At the mTASK level, Ga3B3As4Sb2 [P3m1, trigonal] (in the Al3B3As4Sb2 lattice) shows a density of states within about 0.4 eV of the Fermi energy of 0.049 states/eV per atom. At the PET-MAD-S 1.6 (machine-learned potential) level, Ba2PtPdPb4 [Amm2] shows an enthalpy of formation of -0.7 eV/atom. At the r2SCAN+D3(BJ) level, Sc2OIBr [C2/m, monoclinic] (remark: doubtful: the gap is so narrow that the bands may be inverted) shows a directional harmonic mean hole mass ⟨1/m_h*⟩⁻¹ of 2.308 m_0. According to optB88-vdW, InGaMgO4 [R3m, rhombohedral] ((0001)-plane biaxial strain: -1.6%) has an energy difference ΔE with respect to the unstrained lattice of 4.706 meV/atom and a mean in-plane normal stress in the tension-positive convention of -4.314 GPa. According to PBEsol, In7N3P3As [Imm2, orthorhombic] has an enthalpy of formation of 0.0 eV/atom. At the PBEsol level, ordered Ta0.5Nb1.5RuSi2 [Cm, monoclinic] shows a V/N of 15 Å³ per atom. At the PBEsol+D3(BJ)-ATM level, YPd2Al3 [P6/mmm, hexagonal] shows an enthalpy of formation of -0.9 eV/atom. According to PBEsol+SOC, LaCr2AlO6 [R3, rhombohedral] (remark: not the ground state) has a computed E_gap of 1.1 eV.